First-principles data

When a H interstitial in perovskite strontium hafnium sulfide is calculated with r2SCAN with HSE06 band edges, the transition level ε(-1/+1) measured from the VBM is 2.15 eV and the transition level ε(-1/+1) measured down from the CBM is 0.17 eV.